First-principles data

According to vdW-DF3-opt2, a neutral aluminum vacancy (V_Al) (next to 3 P and 1 Sb) in Al6P2AsSb3 (P3m1, #156) (48-atom cell, from the pure elements) (remark: doubtful: it includes the strain energy of another functional's geometry) has a ΔEf of 3.1 eV.
According to PET-OMat-S (machine-learned potential), a neutral nickel-on-yttrium antisite defect (Ni_Y) in Y2Ir3NiAl4 (P-4m2, #115) (30-atom cell, from the pure elements) has a ΔEf of 3.5 eV.
According to DFT (PBEsol), a neutral scandium-on-yttrium antisite defect (Sc_Y) in YSc2Al3N6 (P-3m1, #164) (48-atom cell, from the pure elements) has a ΔEf of -1.2 eV.
At the r²SCAN+D3(BJ) level, the neutral fluorine interstitial (F_i) in NaLaHf2O6 (Imm2, #44) (30-atom cell, from the pure elements) (remark: doubtful: it includes the strain energy of another functional's geometry) shows a ΔEf of -0.9 eV.
According to DFT (PBEsol), a neutral Sn vacancy in a sheet of Sn2HfF8 (33-atom cell, from the pure elements) has a ΔEf of 2.7 eV.
According to DFT (PBEsol), a neutral Ni-on-Sb antisite (4-fold site) in Ca2MgNi4Sb3 (P-4m2) (30-atom cell, from the pure elements) has a ΔEf of 2.5 eV.
According to r²SCAN+rVV10, a neutral Fe interstitial in YFe2O4 (C2/m) (28-atom cell, from the pure elements) (remark: doubtful: it includes the strain energy of another functional's geometry) has a ΔEf of 2.2 eV.
According to AM05, a neutral thallium vacancy (V_Tl) (4-fold site) in Tl2CuAsO4 (P2_1, #4) (32-atom cell, from the pure elements) (remark: doubtful: it includes the strain energy of another functional's geometry) has a ΔEf of 1.7 eV.
At the DFT (PBEsol) level, the neutral copper interstitial (Cu_i) in ZnSnO3 (zinc metastannate) (R32, #155) (40-atom cell, from the pure elements) shows a ΔEf of 2.9 eV.
According to MS-PBEl, a neutral oxygen vacancy (V_O) (next to 2 Mg) in MgAc2O4 (I4/mmm, #139) (35-atom cell, from the pure elements) (remark: doubtful: it includes the strain energy of another functional's geometry) has a ΔEf of 6.0 eV.
According to r2SCAN meta-GGA, a neutral beryllium vacancy (V_Be) (site 2 of 2) in Be2Ru (P6_3/mmc, #194) (36-atom cell, Be-rich) has a ΔEf of 2.0 eV.
At the r²SCAN+rVV10 level, a neutral O interstitial in NiCu5In2 (P4/mmm) (32-atom cell, from the pure elements) shows a ΔEf of -0.5 eV.
At the r2SCAN meta-GGA level, the neutral copper interstitial (Cu_i) in Cs2SrMgBi2 (P-4m2, #115) (24-atom cell, from the pure elements) shows a ΔEf of 1.7 eV.
At the PET-OMat-S (machine-learned potential) level, a neutral zirconium-on-rhodium antisite defect (Zr_Rh) in ZrRhAs (F-43m, #216) (24-atom cell, from the pure elements) shows a ΔEf of 5.3 eV.
According to OFR2, a neutral germanium vacancy (V_Ge) (site 3 of 4) in Ge4Bi3InTe10 (Pm, #6) (36-atom cell, from the pure elements) (remark: doubtful: it includes the strain energy of another functional's geometry) has a ΔEf of 1.0 eV.
According to rev-vdW-DF2, a neutral rhodium vacancy (V_Rh) in Ca2RhAl3 (R-3m, #166) (24-atom cell, from the pure elements) (remark: doubtful: it includes the strain energy of another functional's geometry) has a ΔEf of 2.3 eV.
At the optB86b-vdW level, neutral interstitial niobium (Nb_i) in SnZrNb2S8 (P2/m, #10) (24-atom cell, from the pure elements) (remark: doubtful: it includes the strain energy of another functional's geometry) shows a ΔEf of -1.5 eV.
According to MACE-MPA-0 (machine-learned potential), a neutral lanthanum vacancy (V_La) in LaPd5Al2 (I4/mmm, #139) (32-atom cell, from the pure elements) has a ΔEf of 3.6 eV.
At the PET-OMat-S (machine-learned potential) level, a neutral gold vacancy (V_Au) (12-fold site) in Au4Ag3Al (P4/mmm, #123) (32-atom cell, from the pure elements) shows a ΔEf of 0.7 eV.
At the HSE06 hybrid DFT level, a neutral palladium-on-silicon antisite defect (Pd_Si) in BaPdGeSi2 (I4mm, #107) (45-atom cell, from the pure elements) (remark: doubtful: it includes the strain energy of another functional's geometry) shows a ΔEf of -0.3 eV.
According to MACE-MPA-0 (machine-learned potential), a neutral lanthanum vacancy (V_La) in LaTi2Ir2 (I4/mmm, #139) (25-atom cell, from the pure elements) has a ΔEf of 3.3 eV.
At the SevenNet-l3i5 (machine-learned potential) level, a neutral germanium-on-silicon antisite defect (Ge_Si) in Ge9Si (I-4, #82) (40-atom cell, Si-rich) shows a ΔEf of 0.0 eV.
According to r2SCAN meta-GGA, a neutral As-on-Mg antisite (site 1 of 3) in CsMg3CdAs3 (Pmm2) (32-atom cell, from the pure elements) has a ΔEf of 2.6 eV.
At the HSE06 hybrid DFT level, a neutral carbon vacancy (V_C) (site 1 of 3) in Sc8C5 (C2/m, #12) (26-atom cell, Sc-rich) (remark: doubtful: it includes the strain energy of another functional's geometry) shows a ΔEf of -0.8 eV.
According to rev-vdW-DF2, a neutral selenium vacancy (V_Se) (next to 2 Sn and 1 Zr) in ZrSnS2Se2 (Cc, #9) (24-atom cell, from the pure elements) (remark: doubtful: it includes the strain energy of another functional's geometry) has a ΔEf of 0.9 eV.
At the r2SCAN meta-GGA level, a neutral zinc vacancy (V_Zn) in ZnGaBi (F-43m, #216) (24-atom cell, from the pure elements) (remark: doubtful) shows a ΔEf of 0.0 eV.
At the DFT (PBEsol) level, a neutral rhodium-on-silicon antisite defect (Rh_Si) (3-fold site) in LaRhSi2 (P2_1/m, #11) (32-atom cell, from the pure elements) shows a ΔEf of 0.3 eV.
At the PET-OMat-S (machine-learned potential) level, a neutral tantalum-on-aluminum antisite defect (Ta_Al) (next to 8 Ru) in Ta2Ru3IrAl2 (P4mm, #99) (32-atom cell, from the pure elements) shows a ΔEf of 1.5 eV.
According to DFT (PBEsol), neutral interstitial oxygen (O_i) in Na2ZnO2 (P2_1/c, #14) (40-atom cell, from the pure elements) has a ΔEf of 0.4 eV.
At the r2SCAN meta-GGA level, a neutral Zn-on-Bi antisite (4-fold site) in Ca2MgZnBi4 (I-4m2) (32-atom cell, from the pure elements) shows a ΔEf of 1.9 eV.
According to DFT (PBEsol), a neutral Hf vacancy (site 3 of 3) in MgHf3Pd4 (P4/mmm) (32-atom cell, from the pure elements) has a ΔEf of 1.6 eV.
According to DFT-LDA, a neutral gallium-on-phosphorus antisite defect (Ga_P) (site 3 of 7) in Ga4Al4NP7 (Cm, #8) (32-atom cell, from the pure elements) (remark: doubtful: it includes the strain energy of another functional's geometry) has a ΔEf of 2.2 eV.